DFT results

SnTiPb2O6 [I4mm, No. 107], +0.5% (001) biaxial strain by revPBE → volume 15.6 Å³ per atom